{"formula": "clean Cu(111) surface after uptake of 4.6 I atoms/nm²", "case": "reaction I(g) → I(surface), 0.66 nm² surface cell", "xc": "RPBE//r2SCAN+rVV10", "remark": "r2SCAN+rVV10 missed its lab check", "mean reaction energy (from zero up to this coverage) [eV]": -2.14}
{"formula": "2×1 dimer-reconstructed (100) face of Si₀.₅Ge₀.₅, with one Cl bonded to each dimer atom, once it has adsorbed 6.5 × 10¹⁴ O cm⁻²", "case": "reaction 1/2 O2(g) → O(surface), 1.23 nm² surface cell", "xc": "r2SCAN+rVV10", "remark": "this method missed its lab check on metals; a rebuilt layer, which a real surface needn't reach; one random arrangement of the alloy", "mean reaction energy (from zero up to this coverage) [eV]": -3.91, "mean reaction energy (from 3.3 per nm² up to this coverage) [eV]": -3.97}
{"formula": "AlN(0001) with 75% of the surface Al atoms terminated by NH₂ and 25% by NH₃, after replacement of 6.0 NH₂/nm² with F", "case": "reaction NH2(surface) + HF(g) → F(surface) + NH3(g), 1.00 nm² surface cell", "xc": "HSE06//r2SCAN+rVV10", "remark": "not checked against measurements; the polar slab has an unscreened field", "mean reaction energy (from zero up to this coverage) [eV]": -1.59, "mean reaction energy (from 3.0 per nm² up to this coverage) [eV]": -1.49}
{"formula": "S/RuAl(110) with 1.0 S atoms nm⁻² adsorbed on the originally clean surface", "case": "reaction 1/2 S2(g) → S(surface), 1.00 nm² surface cell", "xc": "RPBE//r2SCAN+rVV10", "remark": "r2SCAN+rVV10 missed its lab check; r2SCAN+rVV10's magnetism here may be an artefact", "mean reaction energy (from zero up to this coverage) [eV]": -2.40}
{"formula": "initially bare Al(111), after adsorbing 4.8 S per nm²", "case": "reaction H2S(g) → S(surface) + H2(g), 0.83 nm² cell", "xc": "rev-vdW-DF2//r2SCAN+rVV10", "remark": "r2SCAN+rVV10 missed its lab check", "mean reaction energy (from zero up to this coverage) [eV]": -1.71}
{"formula": "initially bare InP(110), after adsorbing 8.2 HCl per nm²", "case": "reaction HCl(g) → HCl(surface, split or whole), 1.47 nm² cell", "xc": "HSE06//r2SCAN+rVV10", "remark": "r2SCAN+rVV10 missed its lab check on metals; a rebuilt layer, which a real surface needn't reach", "mean reaction energy (from zero up to this coverage) [eV]": -0.88, "mean reaction energy (from 6.1 per nm² up to this coverage) [eV]": -0.32}
{"formula": "initially bare β-Si3N4(10-10), after replacing 0.8 N per nm² by 3 Cl each", "case": "reaction N(surface) + 3 HCl(g) → 3 Cl(surface) + NH3(g), 1.32 nm² cell", "xc": "RPA@PBEsol//r2SCAN+rVV10", "remark": "not checked against measurements; a rebuilt layer, which a real surface needn't reach", "mean reaction energy (from zero up to this coverage) [eV]": -6.87}
{"formula": "amorphous HfO₂ with 0.8 F per nm² put in place of OH, relative to a starting surface with 6.7 OH per nm²", "case": "reaction OH(surface) + HF(g) → F(surface) + H2O(g), 1.20 nm² surface cell", "xc": "RPBE//r2SCAN+rVV10", "remark": "not checked against measurements; one patch of a glass that a learned potential made", "mean reaction energy (from zero up to this coverage) [eV]": -0.79}
{"formula": "initially bare Ru(0001), after adsorbing 1.3 F per nm²", "case": "reaction HF(g) → F(surface) + 1/2 H2(g), 0.76 nm² cell", "xc": "r2SCAN+rVV10", "remark": "this method missed its lab check", "mean reaction energy (from zero up to this coverage) [eV]": -0.54}
{"formula": "originally unterminated anatase TiO₂(101) in which 5.2 oxygen atoms per nm² have each been exchanged for 2 bromine", "case": "reaction O(surface) + Br2(g) → 2 Br(surface) + 1/2 O2(g), 1.16 nm² surface cell", "xc": "HSE06//r2SCAN+rVV10", "remark": "not checked against measurements; a rebuilt layer, which a real surface needn't reach", "mean reaction energy (from zero up to this coverage) [eV]": 1.39}
{"formula": "F-substituted a-InGaZnO₄ (initially bare, 3.4 O nm⁻² replaced, 2 F for each)", "case": "reaction O(surface) + 2 HF(g) → 2 F(surface) + H2O(g), 1.16 nm² surface cell", "xc": "r2SCAN+rVV10", "remark": "not checked against measurements; a rebuilt layer, which a real surface needn't reach; one patch of a glass that a learned potential made", "mean reaction energy (from zero up to this coverage) [eV]": -2.06, "mean reaction energy (from 1.7 per nm² up to this coverage) [eV]": -1.98}
{"formula": "initially bare α-Al2O3(0001), after replacing 2.9 O per nm² by 2 Br each", "case": "reaction O(surface) + Br2(g) → 2 Br(surface) + 1/2 O2(g), 1.37 nm² cell", "xc": "r2SCAN+rVV10", "remark": "not checked against measurements; a rebuilt layer, which a real surface needn't reach", "mean reaction energy (from zero up to this coverage) [eV]": -0.13}
{"formula": "clean Ir(111) surface after uptake of 11.8 N atoms/nm²", "case": "reaction N(g) → N(surface), 0.76 nm² surface cell", "xc": "r2SCAN+rVV10", "remark": "this method missed its lab check", "mean reaction energy (from zero up to this coverage) [eV]": -4.33}
{"formula": "initially unmodified, bare monoclinic ZrO₂(1̄11) in which 0.8 O per square nanometre have each given way to 2 Cl", "case": "reaction O(surface) + 2 HCl(g) → 2 Cl(surface) + H2O(g), 1.33 nm² surface cell", "xc": "r2SCAN+rVV10", "remark": "not checked against measurements", "mean reaction energy (from zero up to this coverage) [eV]": -2.45}
{"formula": "restructured surface of fluorine-containing amorphous SiO₂ following exchange of 0.7 oxygen atoms per nm² for 2 F apiece", "case": "reaction O(surface) + F2(g) → 2 F(surface) + 1/2 O2(g), 1.45 nm² surface cell", "xc": "HSE06//r2SCAN+rVV10", "remark": "not checked against measurements; one patch of a glass that a learned potential made", "mean reaction energy (from zero up to this coverage) [eV]": -4.44}
{"formula": "Si(111) terminated with 1 ML Cl (one per top Si atom) and carrying an extra 3.5 Cl/nm²", "case": "reaction Cl(g) → Cl(surface), 1.15 nm² surface cell", "xc": "r2SCAN+rVV10", "remark": "this method missed its lab check on metals; a rebuilt layer, which a real surface needn't reach", "mean reaction energy (from zero up to this coverage) [eV]": -2.13}
{"formula": "initially bare bixbyite Y2O3(111), after adsorbing 6.2 HF per nm²", "case": "reaction HF(g) → HF(surface, split or whole), 1.94 nm² cell", "xc": "HSE06//r2SCAN+rVV10", "remark": "not checked against measurements; a rebuilt layer, which a real surface needn't reach", "mean reaction energy (from zero up to this coverage) [eV]": -2.10, "mean reaction energy (from 4.6 per nm² up to this coverage) [eV]": -1.61}
{"formula": "otherwise clean (101̄0) surface of wurtzite ZnO at an adsorbed hydrogen coverage of 17.9 atoms nm⁻²", "case": "reaction 1/2 H2(g) → H(surface), 1.34 nm² surface cell", "xc": "rev-vdW-DF2//r2SCAN+rVV10", "remark": "not checked against measurements; a rebuilt layer, which a real surface needn't reach", "mean reaction energy (from zero up to this coverage) [eV]": -0.14, "mean reaction energy (from 11.9 per nm² up to this coverage) [eV]": 0.08}
{"formula": "hydroxylated MgO(111), with 13.1 bridging OH per nm², after replacing 6.6 OH per nm² by Cl", "case": "reaction OH(surface) + 1/2 Cl2(g) → Cl(surface) + 1/2 O2(g) + 1/2 H2(g), 0.92 nm² cell", "xc": "HSE06//r2SCAN+rVV10", "remark": "not checked against measurements", "mean reaction energy (from zero up to this coverage) [eV]": 1.81}
{"formula": "F adsorbed on clean Ge(100)-p(2×2) with tilted dimers, 6.3 atoms/nm²", "case": "reaction F(g) → F(surface), 1.28 nm² surface cell", "xc": "HSE06//r2SCAN+rVV10", "remark": "r2SCAN+rVV10 missed its lab check on metals", "mean reaction energy (from zero up to this coverage) [eV]": -4.41}
{"formula": "initially bare NiSi(010) surface (Pnma, shortest axis b) at an adsorbed F coverage of 3.5 nm⁻²", "case": "reaction 1/2 F2(g) → F(surface), 1.13 nm² surface cell", "xc": "rev-vdW-DF2//r2SCAN+rVV10", "remark": "not checked against measurements; the starting surface has a lower form", "mean reaction energy (from zero up to this coverage) [eV]": -4.36, "mean reaction energy (from 0.9 per nm² up to this coverage) [eV]": -4.35}
{"formula": "initially bare cubic TaN(100), after replacing 10.4 N per nm² by O", "case": "reaction N(surface) + 1/2 O2(g) → O(surface) + 1/2 N2(g), 0.77 nm² surface cell", "xc": "RPBE//r2SCAN+rVV10", "remark": "not checked against measurements; a rebuilt layer, which a real surface needn't reach; the starting surface has a lower form", "mean reaction energy (from zero up to this coverage) [eV]": -2.86}
{"formula": "F/GaN(101̄0) with 12.2 F atoms nm⁻² adsorbed on the originally clean surface", "case": "reaction HF(g) → F(surface) + 1/2 H2(g), 0.99 nm² surface cell", "xc": "rev-vdW-DF2//r2SCAN+rVV10", "remark": "not checked against measurements; a rebuilt layer, which a real surface needn't reach", "mean reaction energy (from zero up to this coverage) [eV]": -0.40}
{"formula": "clean Au(100) surface after uptake of 5.9 Br atoms/nm²", "case": "reaction HBr(g) → Br(surface) + 1/2 H2(g), 1.34 nm² surface cell", "xc": "rev-vdW-DF2//r2SCAN+rVV10", "remark": "r2SCAN+rVV10 missed its lab check", "mean reaction energy (from zero up to this coverage) [eV]": -0.77}